Calculated properties

Compound, Space group, Method, Result
Ca3SbTe, No. 64, r²SCAN+rVV10, formation enthalpy -1.32 eV atom⁻¹
VCoCuAl, No. 216, r²SCAN, unscreened plasma frequency 0.66 eV; square root of the mean-square Fermi velocity 1.29 ×10⁵ m/s; ρ0 × λ 158 ×10⁻¹⁶ Ω m²
CrHCl4, No. 15, r²SCAN+U+rVV10, b-axis electron effective mass 28 m0; electron effective mass at 13° from [10−1] 42 m0
KAuTe3, No. 15, r²SCAN+rVV10, mean Bader atomic volume of potassium 22.4 Å³; mean Bader atomic volume of gold 29.1 Å³; mean Bader atomic volume of tellurium 39.2 Å³